DFT results

At the r2SCAN+rVV10 level, MgCp2 adsorbed on bare W(110) (coverage 0.88 per nm², intact) (remark: partly dissociated, with a bond stretched by over 18%) shows a largest-magnitude change in Mg-C bond length on adsorption (signed) of 1.365 Å, a largest adsorption-induced change in C-C bond length of 0.083 Å and a largest-magnitude change in C-H bond length on adsorption (signed) of 0.067 Å.